1. Ag₂ZnAlTe₄ in Aem2, No. 39: OFR2 theoretical band gap 0.00 eV
2. ZrI₂ in R3̄, No. 148: r2SCAN+D3(BJ) theoretical band gap 0.00 eV; vs experiment: ZrI2 (α (β-MoTe2 type), P21/m): band gap 0.1 eV (approximate, electrical)
3. Ir₂AgRh₃Ni₂Al₈ in Amm2, No. 38: optB88-vdW theoretical band gap 0.00 eV
4. CClN in Pmmn, at 3 GPa: HSE06+D3 theoretical band gap 6.73 eV
5. In₃GaTe₂S₂ in F222, No. 22, at a pressure of 4.5 GPa: HSE06 theoretical band gap 0.00 eV
6. Cd2InVAs4 in I-4, +1.5% biaxial strain in the (001) plane, other dimensions held: PBEsol theoretical band gap 0.00 eV
7. CuV₃O₈ in C2/m, No. 12, +1% (010) biaxial strain: LDA theoretical band gap 0.00 eV
8. HfSn₂Se₆, two-dimensional crystal, keeping the HfSn₂S₆ lattice: HSE06 theoretical band gap 0.93 eV
9. La₂STeH₂ in P3̄m1, No. 164, +3% strain along [11̄00], no Poisson relaxation: evGW0@r2SCAN theoretical band gap 3.09 eV
10. V₄C₂InSn in P6̄m2, No. 187: HSE06 theoretical band gap 0.00 eV
11. Ge₂SiN₄ in I4̄2d, No. 122, +2% strain along [001], no Poisson relaxation: evGW0@PBEsol theoretical band gap 4.32 eV
12. Co₄Cu₃ in R3̄m, No. 166: r²SCAN theoretical band gap 0.00 eV
13. HfTaZr in P3m1, No. 156: vdW-DF3-opt2 theoretical band gap 0.00 eV
14. C5H10F6N2O4Se2 in P21/c: vdW-DF-cx theoretical band gap 3.82 eV
15. ZrGe₃ in Cmcm, No. 63: HSE06 theoretical band gap 0.00 eV
16. NaFeHfTe4 in Cm: HISS theoretical band gap 0.00 eV